MgGaSiAs3 (P2221) was studied in r²SCAN+rVV10, where its density equals 4.18 g/cm^3, its energy relative to competing phases equals 20 meV/atom and its cohesive energy per atom equals 3.54 eV/atom.
Within DFT-r2SCAN, ZnCoS2 (Pmc21) is found to have a density of 4.13 g/cm^3, an energy relative to competing phases of 23 meV/atom and a cohesive energy per atom of 3.73 eV/atom.
Rb6Si8O19 (C2) was studied in DFT-r2SCAN, where its density equals 2.55 g/cm^3, its energy relative to competing phases equals 106 meV/atom and its cohesive energy per atom equals 5.58 eV/atom.
Within r²SCAN+rVV10, NaSrCu2Sb2 (P-3m1) is found to have a density of 5.38 g/cm^3, an energy relative to competing phases of 49 meV/atom, a cohesive energy per atom of 3.33 eV/atom and a total density of states (TDOS) at E_F of 0.24 per eV per atom.
CsCl-type ruthenium monosilicide (Pm-3m) was studied in DFT-r2SCAN, where its density equals 8.67 g/cm^3, its cohesive energy per atom equals 6.13 eV/atom and its total density of states (TDOS) at E_F equals 0.12 per eV per atom. When it is measured, the density is 8.5 g/cm³ (β, B2).
Within r²SCAN+U, Gd3Ni2TaO9 (P21/c) is found to have a density of 8.54 g/cm^3 and an energy relative to competing phases of 24 meV/atom.
Within DFT-r2SCAN, LuHO (lutetium oxyhydride) (F-43m) is found to have a density of 9.38 g/cm^3, an energy relative to competing phases of -21 meV/atom and a cohesive energy per atom of 5.64 eV/atom.
GaN (P63mc) was studied in DFT-r2SCAN, where its density equals 4.13 g/cm^3, its energy relative to competing phases equals 499 meV/atom and its cohesive energy per atom equals 3.97 eV/atom. Experimentally, GaN (wurtzite, P63mc) has a cohesive energy of 4.48 eV per atom. Experimentally, GaN (zincblende, wurtzite) has a density of 6.1 g/cm³ (300 K).
HgGe5Si2SbAs (P3m1) was studied in DFT-r2SCAN, where its density equals 5.38 g/cm^3, its energy relative to competing phases equals 63 meV/atom and its cohesive energy per atom equals 3.42 eV/atom.
CdIn3SnP5 (C2221) was studied in r²SCAN+rVV10, where its density equals 4.78 g/cm^3, its energy relative to competing phases equals 2 meV/atom and its cohesive energy per atom equals 3.32 eV/atom.
Within r²SCAN+U, TlCu3O2 (I4/mmm) is found to have a density of 7.29 g/cm^3 and an energy relative to competing phases of 24 meV/atom.
YVO4 (yttrium orthovanadate) (I41/amd) was studied in DFT-r2SCAN, where its density equals 4.24 g/cm^3, its energy relative to competing phases equals -200 meV/atom and its cohesive energy per atom equals 6.65 eV/atom. Experimentally, it has a density of 4.22 g/cm³ (298 K).
Within DFT-PBEsol, Ni2GeSb (P-6m2) is found to have a density of 8.50 g/cm^3, an energy relative to competing phases of 40 meV/atom and a total density of states (TDOS) at E_F of 0.56 per eV per atom.
Within DFT-r2SCAN, CaBeAlCN (P3m1) is found to have a density of 3.06 g/cm^3, an energy relative to competing phases of 157 meV/atom and a cohesive energy per atom of 5.04 eV/atom.
Sc5Sb4Se (I4/m) was studied in DFT-r2SCAN, where its density equals 5.37 g/cm^3, its energy relative to competing phases equals 6 meV/atom, its cohesive energy per atom equals 4.55 eV/atom and its total density of states (TDOS) at E_F equals 0.26 per eV per atom.
Zr2O3S (Pca21) was studied in DFT-r2SCAN, where its density equals 5.74 g/cm^3, its energy relative to competing phases equals 44 meV/atom and its cohesive energy per atom equals 7.04 eV/atom.